sodium metaborate (space group Cc, monoclinic); M11; computed lowest direct band-gap energy E_dir 10.88 eV